| Compound | Space group | Case | Method | Remark | Vacuum work function [eV] |
|---|---|---|---|---|---|
| (11-20) CuNi2 surface | P-3m1 | 5.0 Å film | DFT-PBE | - | 4.40 |
| InGaBi2 | R-3m | (11-20) surface, 6.4 Å film | PW91 | - | 4.01 |
| (1 0 0) NiLaBP surface | P4/nmm | 10.1 Å film | DFT (r2SCAN) | - | 3.35 |
| (0 0 1) alpha-VSr2O4 surface | I4/mmm | 18.8 Å film | AM05 | - | 1.20 |
| (1 0 0) TiZrSi2 surface | Pmn21 | 7.5 Å film | RPBE | - | 3.60 |
| (0 1 0) MoWSi4 surface | Pmmn | 15.7 Å film | DFT (LDA) | - | 4.65 |
| (1 1 0) Al2NiRu surface | P4/mmm | 8.4 Å film | DFT-PBE | - | 4.78 |
| (1 1 0) half-Heusler SnAuY surface | - | 7.0 Å film | DFT-PBE | - | 4.06 |
| (0001) IrCo3 surface | P63/mmc | 8.2 Å film | DFT-PBE | - | 5.08 |
| (11-20) VHfN2 surface | P-6m2 | 5.9 Å film | DFT-PBEsol | - | 3.76 |
| PtSi | - | (010) slab, about 7 Å thick, with Co for the outermost Pt | DFT (LDA) | doubtful | 4.79 |
| (0 1 0) MoTiGe2 surface | P-6m2 | 6.1 Å film | DFT (r2SCAN) | - | 3.83 |